Simulation summary

At the TASK level, a near-interfacial H_i defect in a heterostructure of a-Al$_{2}$O$_{3}$ on bixbyite In$_{2}$O$_{3}$(001) (2.1 Å into the bixbyite In2O3 from interface 1, bonded to 1 O at charge +1, bonded to 1 In at charge -1) (remark: one site in one model; a metastable level in HSE06; not converged with the cell's size; the same calculation in HSE06 missed its lab check) shows a thermodynamic charge transition level ε(0/-1) above the valence-band maximum of bixbyite In$_{2}$O$_{3}$ of 1.53 eV.